| Formula | Space group | System | Method | Remark | Result | measured |
|---|---|---|---|---|---|---|
| strontium zinc arsenide (Sr2ZnAs2) | P3m1, #156 | - | N12-SX | - | calculated band gap 0.29 eV | - |
| scandium aluminum oxide (ScAlO3) | R3c, #161 | - | PBEsol | - | energy of formation -3.32 eV/atom | - |
| Hg4Si3GeSe4 | Cm, #8 | - | PBEsol | doubtful: the cell and its end members may not have kept one structure | energy of mixing from HgGeSe and HgSiSe in the Pmn21 structure 0.555 meV/atom | - |
| AlInPSb | Cm, #8 | - | PBEsol | - | Vickers hardness (empirical estimate) 4.553 GPa; longitudinal speed of sound in a polycrystal 4.677 km/s; transverse speed of sound in a polycrystal 2.566 km/s; elastic Debye temperature 285.0 K | - |
| Sn3Ge2C | I-4m2 | -2% uniaxial strain along [001] | HSE12s | - | volume 23.6 Å³/atom | - |
| PbSn5Se6 | C2/m | - | r2SCAN+rVV10 | - | volume 27.1 Å³/atom | - |
| AgTi4 | I4/mmm | +1.5% shear strain between [100] and [001] | EAM (force field) | - | lowest optical phonon at the zone centre (negative if imaginary) 82.24 cm⁻¹ | - |
| tantalum zinc germanide (TaZnGe2) | P4/mmm, #123 | - | MS1 | - | calculated band gap 0.00 eV | - |
| chromium nickel oxide (CrNiO3) | R-3, #148 | - | MS1 | - | calculated band gap 0.36 eV | - |
| MgCdZn2S4 | Cm | - | PET-OMat-S (machine-learned potential) | - | volume 22.3 Å³/atom | - |
| cubic Na3Sb | - | +2.25% (001) biaxial strain, out-of-plane dimension fixed | LDA | - | calculated smallest direct gap 0.450 eV | Na3Sb (hexagonal, Na3As type, P63/mmc): band gap 1.1 eV (n-type) |
| CaRu2GeAs | I4mm, #107 | biaxial ε∥ = -0.5%, (100) plane | HSE06 | without LO-TO splitting | top optical phonon 297 cm-1 | - |